Simulation summary

Compound, System, Theory, Remark, Areal density of Hf(film)–Mo(electrode) contacts [per nm²], Minimum distance between Hf in the film and Mo in the electrode [Å], Average contact length d_avg from hafnium in the film to molybdenum in the electrode [Å]
ferroelectric o-phase (Pca21) Hf0.5Zr0.5O2 (001) layer between two grounded Mo (110) contacts, "8 cation planes thick, ordered alloy, bcc Mo strained to fit the film, abrupt single-domain model, polarization counted from cubic fluorite, with 1/6 O added for each outermost cation at its top interface, polarized away from the top interface, at the interface that the polarization points away from", r2SCAN+rVV10, not checked against measurements, 13.9, 2.99, 3.57